Computed values

Compound, Case, Functional, Remark, Result
Pca2_1 Hf₀.₅Zr₀.₅O₂ (100) slab in vacuum (6 cation layers), "clean 2×1 slab, polar axis along c, alternating Hf/Zr layers", HSE06 on r2SCAN+rVV10 geometries, not checked against measurements, surface formation energy (mean of both faces) 1.4 J m-2; energy with respect to the bulk monoclinic (P21/c) phase 443.0 meV per cation; ΔE_bulk of the parent phase relative to the m-phase (P21/c) 66.5 meV per cation; vacuum level step across the film (positive-polarization side minus negative-polarization side) -0.77 eV
gas-phase reaction cyclo[CH(CH2CH3)CH2CH2CH2CH2CH2] → cyclo[CH(CH2CH3)CH2CH2CH2CHCH] + H2, -, optB88-vdW//PBE0-D3(BJ), not checked against measurements, ΔH_298K of reaction 106.3 kJ/mol